Simulation summary

Calculations on monoclinic RuCoNi2 in Cc, no. 9 (+1.2% [100] uniaxial strain) with DFT-PBE yield a magnetization M of 0.76 μ_B/atom.

Calculations on VPt2Se4Te2 in P-3m1 (at 2 GPa) with MS2 yield a magnetization M of 0.18 μ_B/atom.